Ti segregated at the Σ5 (210)[001] symmetric tilt grain boundary in fcc Cu, Cu-site substitution at the site of greatest compression, GB area per solute 0.86 nm²
functional: r²SCAN
remark: this method missed its lab check
energy change on moving the solute from a substitutional site in bulk Cu to the segregation site: 0.01 eV

interfacial Mn in the Cu(111)/Ti-TiN(111) coincidence interface (Ti-terminated TiN), solute replacing the most compressed Cu atom, one per 0.66 nm², 4:3 surface-cell coincidence, 30° rotation, strain on TiN -2.4% and -2.4%
functional: r²SCAN
remark: not checked against measurements; an idealized interface, with no sites tried inside the TiN
energy change on moving the solute from a substitutional site in bulk Cu to the segregation site: 0.00 eV